PBE run on ScTaNb2Re2 (Imm2), Zr substituting for Nb, 12.5% Zr finished: a = 5.298 angstrom, b lattice parameter = 5.496 angstrom, lattice parameter c = 7.533 angstrom, average bond length at the dopant site (6 nearest neighbors) = 2.737 angstrom, relative change in volume per atom = 0.828 %